Calculated properties

Crystal	Case	Theory	Remark	Molecular adsorption energy (negative if bound) [eV]
bare Ru(10-10)	aniline adsorbed, 0.92 nm² cell	RPBE//r2SCAN+rVV10	not checked against measurements; its electronic state is in doubt; r2SCAN+rVV10's magnetism here may be an artefact	-0.76